DFT results

* OsS2Cl12 (space group C2/m): vdW-DF-C09 (remark: doubtful: it includes the strain energy of another functional's geometry) formation energy per atom -0.7 eV atom⁻¹